First-principles data

tetragonal CuCrTaO6 (space group #102) was studied in r2SCAN+U, where its minimum Cr–O interatomic distance equals 1.87 Å, its minimum Ta–O interatomic distance equals 1.95 Å and its minimum Cu–O interatomic distance equals 1.96 Å.
rhombohedral Cs6PbI8 (space group #148) was studied in r2SCAN+rVV10, where its EFG tensor eigenvalue V_zz for Cs equals 2.60 ×10²¹ V/m², its asymmetry parameter of the electric field gradient at Cs equals 0.77, its magnitude of e²qQ/h at the Cs site equals 0.215 MHz, its maximum cesium nuclear quadrupole resonance (NQR) frequency equals 0.043 MHz, its EFG tensor eigenvalue V_zz for Pb equals 1.51 ×10²¹ V/m² and its asymmetry parameter of the electric field gradient at Pb equals 0.00.
SbTe3 (space group C2/m) was studied in r2SCAN+rVV10, where its average volume of antimony atoms by Bader partitioning equals 28.0 Å³ and its average volume of tellurium atoms by Bader partitioning equals 32.3 Å³.
Within r2SCAN meta-GGA, rhombohedral In2Sn5 (space group #166) is found to have a λ_dip (reflectance) of 620 nm and a reflectance at the dip of 84 %.
Within r2SCAN meta-GGA, trigonal PtAu2Zn7 (space group #156) is found to have a calculated electronic band gap of 0.00 eV.
Within r2SCAN meta-GGA, tetragonal Mg2NiIr3Si4 (space group #115) is found to have an absorption cross section per unit volume of a small sphere in water from 400 to 700 nm of 19 μm²/μm³ and an absorption cross section per unit volume of a small sphere in water from 700 to 1350 nm of 5.0 μm²/μm³.
Within r2SCAN meta-GGA, SrMgSi (space group Pnma) is found to have an average volume of strontium atoms by Bader partitioning of 20.7 Å³, an average volume of magnesium atoms by Bader partitioning of 8.3 Å³ and an average volume of silicon atoms by Bader partitioning of 47.2 Å³.
Within r2SCAN+U+rVV10, tetragonal VMoO5 (space group #85) is found to have an effective hole mass parallel to the ab plane of 11 m_0.